We ran r2SCAN on Ba2Au3Zn in Pmm2 and found that its volume is 28.2 Å^3/atom.